{"formula": "CoNi2AgAl4", "sg": "P4/mmm", "xc": "LDA", "electronic DOS in a window of about ±0.2 eV centered on the Fermi energy [states/eV per atom]": 0.487}
{"formula": "In2AlNSb2", "sg": "P3m1", "xc": "PBEsol", "electronic DOS in a window of about ±0.2 eV centered on the Fermi energy [states/eV per atom]": 0.216}